RPBE run on Co3Ru3Nb2 (P-4m2, tetragonal), +0.5% axial strain in the [100] direction finished: electronic density of states near the Fermi level (within about 0.2 eV) = 1.080 states/eV per atom
CHGNet 0.3.0+D3(BJ) (machine-learned potential) run on HfZr3O8 (Amm2), +2.25% uniaxial strain along [010] finished: total energy per atom referenced to zero strain = 2.948 meV/atom, uniaxial stress σ (positive in tension) = 3.917 GPa
revPBE run on AuAsSSe (R3m, rhombohedral), under 3 GPa pressure finished: cell volume per atom = 24 Å^3/atom
PBE+D3(BJ) run on demicheleite-(Cl) (bismuth sulfide chloride), under 6 GPa pressure finished: average electron effective mass = 1.41 m_0
DFT-r2SCAN run on CoAgCaAs2 (I-4m2, tetragonal), -1.5% (001) biaxial strain, out-of-plane dimension fixed finished: electronic density of states near the Fermi level (within about 0.4 eV) = 0.443 states/eV per atom, maximum local spin moment = 1.691 μB
DFT (LDA) run on ZrVS2Se2 (P3m1, trigonal) finished: magnetic moment = 0.2 μB/atom
DFT-PBE run on Sr2MnCrO6 (P4/mmm) finished: electronic density of states near the Fermi level (within about 0.2 eV) = 0.423 states/eV per atom, electron spin polarization in an energy window around EF = 97.28 %, maximum local spin moment = 2.800 μB
PET-OMat-S (machine-learned potential) run on In2CuAgSe4 (Fmm2, orthorhombic) finished: E − E(I-4 ordering) = -0.577 meV/atom